Computed values

compound, space group, system, method, remark, result
SnNi6Sb, P-6m2, -, GGA-PBEsol, -, cell volume per atom 12.4 Å^3/atom
Cu2PtNiAl2, P4mm, -, HSE06, -, cell volume per atom 12.9 Å^3/atom
CuNi4Hf, F-43m, constrained to the TaNi4Cu lattice, r²SCAN, -, average distance from each atom to its closest neighbor 2.438 Å; Hf-site bond length averaged over the 16 nearest neighbours 2.748 Å
SiH3I, Pmn21, pressure: 1.5 GPa, HSE06+BSE, -, binding energy of the first direct exciton 0.758 eV; refractive index at 589 nm including excitonic effects 2.105
ZnBeS2, P3m1, -3% strain applied along the [1-100] axis, r²SCAN, -, calculated electronic band gap 3.26 eV
Rb4SSe, R-3m, -, r2SCAN+rVV10, without LO-TO splitting, ω_max(Γ) 169 cm^-1
Sn8PtIr3, Pm-3m, -, GGA-PBEsol, -, heat of formation -0.37 eV/atom
CuBiSeTe, R-3m, -, sX-LDA, -, calculated lowest direct band-gap energy E_dir 0.944 eV
Ni3RuLu2, R-3m, "(10-10) biaxial strain, ε = -1.2%", GGA-PBEsol, without LO-TO splitting, ω_max(Γ) 305 cm^-1
BiZnS2I, C2/m, -, HSE06, -, Zn-site bond length averaged over the 6 nearest neighbours 2.696 Å
LiCa2PSe, P4/mmm, -1.5% biaxial strain in the (001) plane, GGA-PBEsol, -, calculated lowest direct band-gap energy E_dir 1.184 eV
Li2SiSe3, Cc, -, r²SCAN, -, heat of formation -1.01 eV/atom